Task: estimate the rev-vdW-DF2//r2SCAN+rVV10 result for the reaction Hf(NMe2)4 → Hf(NMe2)3* + NMe2* (Hf(NMe2)4 = tetrakis(dimethylamido)hafnium) at a full inhibitor layer of 1,2,4-triazole (bound by triazole → C2H3N3*; 3.8 per nm²), less one molecule per cell, on clean Ru(0001) (1.57 nm² cell) (remark: not checked against measurements; the inhibitors move aside, over an unknown barrier; the top may be a constrained point on the way into the layer).
Answer: ΔE‡ relative to the separated reactants -0.54 eV and transition-state destabilization by the inhibitor (positive if raised), inhibited minus uninhibited surface at their respective best sites 2.02 eV

Task: estimate the HSE06-D3(BJ)//r2SCAN+rVV10 result for the reaction aniline → NHPh* + H* (by N-H scission) on amorphous Al2O3 with 7.2 × 10¹⁴ F atoms/cm² (1.11 nm² cell) (remark: r2SCAN+rVV10 missed its lab check on barriers; one patch of a glass that a learned potential made; the slab has a lower form).
Answer: ΔE‡ relative to the separated reactants -0.21 eV

Q: What does r2SCAN+rVV10 give for the reaction Mo(cht)(CO)3 → Mo(cht)(CO)2* + CO* (Mo(cht)(CO)3 = tricarbonyl(cycloheptatriene)molybdenum) at a full inhibitor layer of butanethiol (bound by BuSH → C4H9S* + ½ H2; 5.9 per nm²), less one molecule per cell, on bare Mo(110) (1.54 nm² cell) (remark: not checked against measurements; a higher saddle may lie on the way; from a constrained structure, not a true saddle; other bonds change too; the inhibitors move aside, over an unknown barrier; the top may be a constrained point on the way into the layer)?
A: The ΔE‡ relative to the separated reactants is 1.52 eV and the transition-state destabilization by the inhibitor (positive if raised), inhibited minus uninhibited surface at their respective best sites is 7.12 eV.

Task: estimate the ωB97M-V//r2SCAN+rVV10 result for the reaction O-[C3H9Si]* + Mo(NtBu)2(NMe2)2 → O-Mo(NtBu)2(NMe2)* + [C3H9Si]NMe2 (Mo(NtBu)2(NMe2)2 = bis(tert-butylimido)bis(dimethylamido)molybdenum) at a full inhibitor layer of (dimethylamino)trimethylsilane (bound by SiMe3(NMe2) + H* → SiC3H9* + C2H7N; 2.8 per nm²) on amorphous SiO2 with 4.1 OH per nm² (1.45 nm² cell) (remark: not checked against measurements; from a constrained structure, not a true saddle; one patch of a glass that a learned potential made; the slab has a lower form).
Answer: ΔE‡ relative to the separated reactants 1.57 eV and ΔE‡ (from the adsorbed state) 2.39 eV

Q: What does r2SCAN+rVV10 give for the reaction [C6H5N]H* + Ru(EtCp)2 → [C6H5N]Ru(EtCp)* + EtCpH (Ru(EtCp)2 = bis(ethylcyclopentadienyl)ruthenium) at a full inhibitor layer of aniline (bound by aniline → C6H6N* + ½ H2; 2.0 per nm²), less one molecule per cell, on clean Co(0001) (1.47 nm² cell) (remark: not checked against measurements)?
A: The ΔE‡ relative to the separated reactants is 1.34 eV, the ΔE‡ (from the adsorbed state) is 2.58 eV, the energy of the adsorbed products relative to the separated reactants is 0.79 eV and the reaction energy including product desorption, relative to the separated reactants is -0.67 eV.

Q: What does optB88-vdW//r2SCAN+rVV10 give for the reaction N-[C4H8O]* + Ru(EtCp)(dmpd) → N-Ru(EtCp)* + [C4H8O]dmpd* (Ru(EtCp)(dmpd) = (2,4-dimethylpentadienyl)(ethylcyclopentadienyl)ruthenium) at a full inhibitor layer of butanal (bound by butanal → C4H8O*; 0.9 per nm²) on amorphous Si3N4 surface with 4.3 NH2 nm⁻² and 4.3 NH nm⁻² (1.16 nm² cell) (remark: not checked against measurements; from a constrained structure, not a true saddle; its edge-sharing tetrahedra may be unusually reactive; one patch of a glass that a learned potential made; the slab has a lower form)?
A: The ΔE‡ relative to the separated reactants is 5.08 eV.

Q: What does r2SCAN+rVV10 give for the reaction Hf(NMe2)4 → C8H23HfN4* + H* (by C-H scission; Hf(NMe2)4 = tetrakis(dimethylamido)hafnium) at a full inhibitor layer of benzenethiol (bound by PhSH → C6H5* + S* + ½ H2; 2.0 per nm²) on clean W(110) (1.48 nm² cell) (remark: not checked against measurements; an unconfirmed saddle)?
A: The ΔE‡ relative to the separated reactants is -0.49 eV, the ΔE‡ (from the adsorbed state) is 0.52 eV and the transition-state destabilization by the inhibitor (positive if raised), inhibited minus uninhibited surface at their respective best sites is 3.13 eV.

Q: What does r2SCAN+rVV10 give for the reaction [C2H3O2]* + Ru(tmm)(CO)3 → [C2H3O2]Ru(tmm)(CO)2* + CO (Ru(tmm)(CO)3 = tricarbonyl(trimethylenemethane)ruthenium) at a full inhibitor layer of acetic acid (bound by AcOH + OH* → C2H3O2* + H2O; 3.8 per nm²), less one molecule per cell, on amorphous RuO2 film on Ru(0001) bearing 3.8 OH/nm² (model of the native oxide on Ru) (1.57 nm² cell) (remark: not checked against measurements; an unconfirmed saddle; one patch of a glass that a learned potential made; the reference layer relaxed to a lower form)?
A: The ΔE‡ relative to the separated reactants is 1.41 eV and the ΔE‡ (from the adsorbed state) is 2.23 eV.